First-principles data

When one impact of a neutral 50 eV Ar atom on bare monoclinic HfO2(-111) (incident along the normal, on a line that passes 0.80 Å from O 1.2 Å below the top and 1.59 Å from Hf 1.2 Å below the top, slab at 0 K) is calculated with r²SCAN molecular dynamics (remark: one trajectory, not a mean), the final kinetic energy of the remaining atoms after 385 fs is 15.22 eV, the potential energy change at the end of the simulation (385 fs) is 18.89 eV and the energy dissipated by the damping representing the surrounding solid by the end of the 385 fs run is 16.50 eV.

When the reaction Ge-H* + BuSH → Ge-SBu* + H2 (BuSH = butanethiol) on H-capped germanium (100)-(2×1) surface, one H on each atom of the dimers (lateral cell area 1.28 nm², under 10 Pa of gas) is calculated with transition-state theory on optB88-vdW//r²SCAN+rVV10 (remark: not checked against measurements), the 250 °C desorption rate constant of the gaseous product, as log10(k/s⁻¹) is 12.7.

We ran transition-state theory on rev-vdW-DF2//r²SCAN+rVV10 on the reaction N-H* + Ru(dmpd)2 → N-Ru(dmpd)* + Hdmpd (Ru(dmpd)2 = bis(2,4-dimethylpentadienyl)ruthenium) at a full inhibitor layer of acetylacetone (enol) (bound by Hacac + NH2* → C5H7O2* + NH3; 3.4 per nm²), less one molecule per cell, on a-Si₃N₄ surface bearing 4.3 NH₂ groups and 4.3 NH groups per nm² (lateral cell area 1.16 nm², under 10 Pa of gas) (remark: not checked against measurements; a higher saddle may lie on the way; its edge-sharing tetrahedra may be unusually reactive; one patch of a glass that a learned potential made; the slab has a lower form; with estimated vibrations) and found that its E_a(from adsorbed state, 250 °C) in the Arrhenius rate law is 2.64 eV, its base-10 logarithm of the unimolecular rate constant from the adsorbed state in s⁻¹ at 250 °C is -12.6 and its log10 of the reaction probability at 250 °C is -26.2.

When acetylacetone (enol) adsorbed on bare β-Ga2O3(010) (0.73 intact molecules per nm²) is calculated with RPBE-D3//r²SCAN+rVV10 (remark: the surface is metastable, as it has a lower form; at best metastable, as a reacted form is lower in r2SCAN+rVV10; a bond of the surface opens), the adsorption energy E_ads (negative = exothermic) is -1.55 eV.

When the reaction Zn(N2H4)* + N2H4(g) → Zn(N2H4)2* at a top Zn atom (originally bonded to 4 Cl) on (100) facet of δ-ZnCl₂ (cell area 1.82 nm²) is calculated with ωB97M-V//r²SCAN+rVV10 (remark: not checked against measurements), the ΔE_rxn for the ligand-uptake step is -1.38 eV.

We ran DFT-PBEsol on N-doped Pca2₁ Hf₀.₅Zr₀.₅O₂ with N substituting on 3.12% of the anion sublattice and compensating O vacancies on 1.56% of O sites (zero external stress, one Hf₁₆Zr₁₆O₆₁N₂ SQS supercell, one domain, index 1 for the long axis and 3 for the polar axis, pointing along P relative to fluorite) (remark: not checked against measurements) and found that its elastic stiffness C44 is 81 GPa, its elastic stiffness C55 is 84 GPa and its elastic stiffness C66 is 117 GPa.

We ran ωB97X-D3(BJ) on gaseous HfCp(NMe2)2 (name: (cyclopentadienyl)bis(dimethylamido)hafnium) and found that its zero-point energy is 6.754 eV.

We ran r²SCAN+rVV10 on the reaction SiH4(g) → SiH3* + H* (dissociative adsorption) at two neighbouring atoms of a step's edge (bare Si and bare Si) on otherwise H-covered Si(001)-2×1 with unrebonded SB steps (4.73 nm² cell) and found that its zero-point energy correction to the activation energy from the adsorbed state is -0.03 eV, its ΔZPE of the transition state relative to the separated reactants is 0.00 eV, its ZPE correction to the adsorption energy of the unreacted adsorbed state is 0.03 eV and its change in zero-point energy from the separated reactants to the product is 0.07 eV.